When trigonal SrMgAu2Si2 (strontium magnesium gold silicide) (P-3m1) is calculated with DFT (PBEsol) (remark: without LO-TO splitting), the ω_max(Γ) is 282 cm^-1.
We ran DFT (PBEsol) on orthorhombic CdZnO2 (cadmium zinc oxide) (C222) (remark: without LO-TO splitting) and found that its ω_max(Γ) is 514 cm^-1.
We ran DFT (r2SCAN) on orthorhombic AuInSTe (I2_12_12_1) (on the lattice of AgInSTe) (remark: without LO-TO splitting) and found that its ω_max(Γ) is 269 cm^-1.
We ran DFT (PBEsol) on SnTi2CGe2 (I-4m2) (on the lattice of SnSi2CGe2) (remark: without LO-TO splitting) and found that its ω_max(Γ) is 688 cm^-1.
We ran DFT (PBEsol) on trigonal CsKRb2Te2 (cesium potassium rubidium telluride) (P-3m1) (remark: without LO-TO splitting) and found that its ω_max(Γ) is 109 cm^-1.
We ran HISS on rhombohedral BiGeTe2 (R-3m) (remark: without LO-TO splitting) and found that its ω_max(Γ) is 148 cm^-1.
When cubic Fr2MoAuI6 (francium molybdenum gold iodide) (Fm-3m) is calculated with DFT (PBEsol) (remark: without LO-TO splitting), the ω_max(Γ) is 166 cm^-1.
When Ta2PtCu3 (R-3m) is calculated with PET-OMat-S (machine-learned potential) (remark: without LO-TO splitting), the ω_max(Γ) is 341 cm^-1.